DFT results

glassy InGaZnO4, O atom (bonded to 2 In, 1 Ga and 1 Zn; 3.70 Å from the defect) at an O vacancy (charge +2; the missing O was bonded to 2 In and 1 Ga; nearest metals In at 2.3 Å, Ga at 2.9 Å, In at 3.0 Å, Ga at 3.7 Å and Ga at 3.8 Å) / r2SCAN (remark: not checked against measurements; a learned potential made the glass; without the cell's charged background, about 0.2 eV higher per unit of positive charge; with the core hole its sign may differ) / initial-state contribution to the O 1s binding energy shift from the average over O atoms in the defect-free film: 0.49 eV / defect-induced initial-state shift in the O 1s binding energy of the same atom: 0.11 eV